[ensemble Monte Carlo (on r2SCAN's valleys corrected by HSE06)] CuAlS2 [No. 33], bands: hse06, direction: fastest, kelvin: 500, field: 100, length: 50: maximum drift velocity of electrons at 500 K = 1.14 10⁷ cm/s, field at which electrons reach 90% of their maximum velocity at 500 K = 51 kV/cm, field at the electrons' peak velocity at 500 K = 74 kV/cm, fall of the electrons' velocity between the field of its maximum and twice that field at 500 K = 22 %, drift velocity of electrons at 100 kV/cm and 500 K = 1.08 10⁷ cm/s, mean energy of electrons at 100 kV/cm and 500 K = 0.265 eV